First-principles data

amorphous SiO₂ with 4.1 OH/nm², band of the Si-O stretch of OH bonded to Si (mixed with the bend of OH bonded to Si; motion of the slab's own bonds; the higher in wavenumber of 2 such; one mode per cell) at the reacting site after the step O-H* + O-SiMe2(NMe2)* → (O)2SiMe2* + HNMe2 (earlier: SiMe2(NMe2)2 binds at O-H and loses NMe2 as HNMe2), slab model with a cell area of 1.5 nm²; r2SCAN+rVV10 (remark: not checked against measurements; one small patch, and a learned potential made the glass; the product may have lower forms); infrared intensity (per cell, field normal to the surface): 36 km/mol
amorphous InGaZnO4 with 6.9 OH per nm², band of the O-H stretch of hydrogen-bonded OH bonded to Ga and In (one mode per cell) at the reacting site before the step O-H* + MoO2Cl2 → O-MoO2Cl* + HCl, 1.2 nm² cell; rev-vdW-DF2 (remark: not checked against measurements; one small patch, and a learned potential made the glass); infrared intensity (per cell, field normal to the surface): 7.7 km/mol